First-principles data

Compound, Symmetry, Case, experimental value, Theory, Remark, Result
ordered Mg₀.₅Hg₀.₅SnP₂, #82, -, -, r²SCAN+rVV10, -, density 4.88 g/cm³; energy relative to competing phases 43 meV/atom; cohesive energy per atom 3.16 eV/atom
BaCuSF, P4/nmm, -, "band gap = 3.2 eV (P4/nmm, 298 K, bulk, undoped), band gap = 3.2 eV (298 K, bulk sample, undoped)", hybrid DFT (HSE06), -, computed lowest direct bandgap 2.75 eV; computed electronic band gap Eg with SOC included 2.75 eV
ZnInPS, #160, -, -, DFT (r2SCAN), -, electronic part of the relative permittivity at the r²SCAN level 7.30
ThZrC₂ (thorium zirconium carbide), #166, (101̄4) surface, -, DFT (r2SCAN), -, WF 3.2 eV
Ag₂HgSiTeS₃, #8, -, -, G0W0 from r²SCAN (with r²SCAN's spin-orbit coupling added), -, "computed G0W0+SOC direct band gap 1.40 eV; computed Eg,dir − Eg (G0W0+SOC) 0.20 eV"
NpCoPt, Imma, -, -, DFT (r2SCAN), -, net spin moment 1.0 μB per atom
Ag₃SiTe₄ (101) surface, #121, -, -, r²SCAN+rVV10, perhaps lowered by a distortion, surface formation energy 0.4 J/m2
GdInO₃ (gadolinium indium oxide), #185, -, -, r²SCAN+rVV10, -, shear modulus μ 61 GPa; modulus of elasticity 163 GPa
KZn₄As₂P, #123, -, -, r²SCAN+rVV10, -, V/N 21 Å^3/atom
PrNiSi2, Cmcm, "(110) surface, no spin", -, DFT (r2SCAN), -, WF 2.9 eV
SrAu₂Al₅ intermetallic, #71, -, -, DFT (r2SCAN), -, V/N 19 Å^3/atom
ordered AlSb₀.₂₅As₀.₇₅, #215, -, -, r²SCAN+rVV10, -, shear modulus μ 41 GPa; modulus of elasticity 102 GPa